TaV2Ir3Rh3Zn3 (Imm2) / AM05 (remark: doubtful: it includes the strain energy of another functional's geometry) / energy of formation -0.46 eV/atom
Ta₂SiGe (Cmmm, No. 65) / PBEsol / energy of formation -0.21 eV/atom
Ga₅InSb₆ (P3m1, No. 156) / r2SCAN+SOC (remark: doubtful: it includes the strain energy of another functional's geometry) / energy of formation -0.21 eV/atom
TaZrSi4 (Cm) / PBEsol / energy of formation -0.16 eV/atom
Nb2Al3 (Fdd2) / SOGGA (remark: doubtful: it includes the strain energy of another functional's geometry) / energy of formation -0.31 eV/atom
Ga₁₂Ru₃Fe (Amm2, No. 38) / r2SCAN+rVV10 / energy of formation -0.31 eV/atom
Ga₂BN₂P (Imm2, No. 44) / LDA (remark: doubtful: it includes the strain energy of another functional's geometry) / energy of formation -0.56 eV/atom
Mo₂SiC (Imm2, No. 44) / RPA@r2SCAN / energy of formation 0.09 eV/atom
Be2CuScTe4 (I-42m) / r²SCAN / energy of formation -0.56 eV/atom
Zn₅Se₄Te (C2/m, No. 12) / r²SCAN / energy of formation -0.47 eV/atom
GaInSbAs (P4/nmm, No. 129) / r²SCAN / energy of formation 0.00 eV/atom
SnSiAs2 (I-42d) / TPSS / energy of formation 0.06 eV/atom
SnAu₄Sb (P4/mmm, No. 123) / r²SCAN / energy of formation 0.03 eV/atom
Mg₂CdSeTe₂ (C222, No. 21) / PBEsol / energy of formation -0.71 eV/atom
SrCsP (P4/nmm, No. 129) / PBEsol / energy of formation -0.74 eV/atom
BeHg₃SeTe₃ (Pmm2, No. 25) / HSE06 / energy of formation -0.32 eV/atom
Sn₅S₂Te₃ (Cm, No. 8) / r²SCAN / energy of formation -0.31 eV/atom
Ni3Sn-type Rh₃Mo / TM / energy of formation -0.25 eV/atom
Cu₂V (Cmcm, No. 63) / BLYP (remark: doubtful: it includes the strain energy of another functional's geometry) / energy of formation 0.19 eV/atom
ZrPt2S2Se4 (Cm) / r2SCAN+D3(BJ) / energy of formation -0.84 eV/atom
Ba2Ga3Si (P6/mmm) / HSE06 / energy of formation -0.53 eV/atom
Ba2HfFeO6 (Fm-3m) / BEEF-vdW / energy of formation -2.68 eV/atom
SrB2ZrS3O3 (P1) / r2SCAN+rVV10 / energy of formation -2.24 eV/atom
BaSrC4 (P-1) / LDA / energy of formation 0.18 eV/atom
GaNi₂La (R3̄m, No. 166) / AM05 / energy of formation -0.52 eV/atom
Na2CuTaS4 (I-42m) / PET-OMat-S (machine-learned potential) / energy of formation -0.90 eV/atom
Ga₂Cu₅Au (I4/mmm, No. 139) / optPBE-vdW / energy of formation -0.05 eV/atom
GaInSrSe₄ (I222, No. 23) / PBEsol / energy of formation -0.99 eV/atom
Ga₃Sc₅N₈ (Immm, No. 71) / HSE06 / energy of formation -1.28 eV/atom
RhLaMgGe₂ (I4̄m2, No. 119) / r²SCAN / energy of formation -0.78 eV/atom
Ga₄LaCa (Imm2, No. 44) / vdW-DF-C09 / energy of formation -0.62 eV/atom
CsRbLiAlH6 (P3m1) / mBEEF / energy of formation -0.38 eV/atom